## HCl adsorbed on bare W(110), coverage 0.88 per nm², intact
r2SCAN+rVV10 results
remark: at best metastable, as a reacted form is lower in r2SCAN+rVV10
shortest bond from adsorbate Cl to surface W: 2.67 Å
largest change in Cl-H bond length on adsorption: 0.016 Å

## HfCp2Cl2 adsorbed on bare monoclinic WO3(001), molecular adsorbate, areal density 0.92 nm⁻²
r2SCAN+rVV10 results
remark: at best metastable, as a reacted form is lower in r2SCAN+rVV10
shortest bond from adsorbate Cl to surface W: 2.81 Å
largest change in Hf-Cl bond length on adsorption: 0.086 Å
largest change in Hf-C bond length on adsorption: -0.037 Å
largest change in C-C bond length on adsorption: 0.012 Å